First-principles data

| formula | space group | functional | result |
|---|---|---|---|
| cubic La₂O₇Pd₂ | Fd3̄m | r2SCAN | r2SCAN phonon thermal conductivity in the a direction at 300 K from Boltzmann transport theory 8.92 W/(m K); lattice thermal cond. κ_latt ∥ b (T = 300 K, r2SCAN, Boltzmann eq.) 8.92 W/(m K); κL,c(300 K) from DFT (r2SCAN) + phonon BTE 8.92 W/(m K); Λ50 at 300 K (phonon BTE, r2SCAN) 91.1 nm; κL (avg., isotopically pure, 300 K, r2SCAN-BTE) 9.00 W/(m K); four-phonon contribution to the total scattering rate of heat-carrying phonons at 300 K (BTE, r2SCAN) 12.5 % |
| rhombohedral PdSe₆Ti₃ | R3̄ | r2SCAN+rVV10 | formation energy from the elements -1.18 eV atom⁻¹ |
| hexagonal CuGe₃Y₂(213̄1) | P6/mmm | r2SCAN+rVV10 | E_surf 1.23 J/m2 |
| orthorhombic NbO₆RbTe | Imma | r2SCAN | D_calc 4.89 g/cm³; energy above the convex hull of competing phases -93 meV/atom; cohesion energy 5.00 eV atom⁻¹ |